Within MACE-MPA-0 (machine-learned potential), the (001) surface of TiAs in P213 (7.5 Å film) is found to have a surface formation energy of 0.5 J m-2. Within DFT-HSE06, a (100) slab of SrMgIn3 in I-4m2 (7.0 Å thick film) (remark: doubtful: it includes the strain energy of another functional's geometry) is found to have a surface formation energy of 0.8 J m-2.